First-principles data

[PBE] hcp Ru (space group P63/mmc), +2.25% biaxial strain in the (10-10) plane, other dimensions held (remark: without LO-TO splitting): ω_max(Γ) = 213 1/cm